Computed values

We ran LDA on In- and Nb-codoped o-ZrO2 (Pca2₁), In at 6.25% and Nb at 6.25% of the cation sublattice (stress-free, one quasi-random Zr28In2Nb2O64 cell, single domain, axis 1 the long one and 3 along the polarization as counted from fluorite) (remark: not checked against measurements) and found that its elastic constant C11 is 382 GPa, its elastic constant C22 is 384 GPa, its elastic constant C33 is 365 GPa, its elastic constant C23 is 132 GPa, its elastic constant C13 is 121 GPa and its elastic constant C12 is 159 GPa. We ran PBEsol on polar orthorhombic (Pca21) HfO2 with Al on 6.25% of the cation sites, compensating vacancies on 1.56% of the O sites and uncompensated vacancies on 3.12% of the O sites (stress-free, one quasi-random Hf30Al2O61 cell, single domain, axis 1 the long one and 3 along the polarization as counted from fluorite) (remark: not checked against measurements) and found that its elastic constant C11 is 363 GPa, its elastic constant C22 is 373 GPa, its elastic constant C33 is 373 GPa, its elastic constant C23 is 131 GPa, its elastic constant C13 is 118 GPa and its elastic constant C12 is 146 GPa.